Simulation summary

In4N3As in P3m1, -3.6% [0001] uniaxial strain | DFT (r2SCAN) | min. optical phonon freq. at Γ (imag. as negative): 33.20 cm-1
AgSbS in C2/m | PET-MAD-S 1.6+D3(BJ) (machine-learned potential) | V/N: 24 A^3/atom